Simulation summary

| Formula | Symmetry | Method | Result |
|---|---|---|---|
| Rb7Th2Se8 | #2 | r2SCAN | modulus of rigidity (G) 9 GPa; Young's modulus 24 GPa |
| BaLaSe2 | R-3m | PBEsol | crystal density 5.91 g/cc; energy relative to the most stable decomposition products 24 meV per atom; Fermi-level density of states 0.44 per eV per atom |
| fcc Ir | #225 | Eliashberg theory (on r2SCAN's linear response, with PBEsol's spin-orbit correction) | electron–phonon coupling constant times mean square phonon energy (r2SCAN, including any spin–orbit correction) 147 meV²; logarithmic average phonon frequency ω_log 17.9 meV |
| NaSrCaGeN3 | C2/m | r2SCANh | calculated band-gap energy 2.95 eV |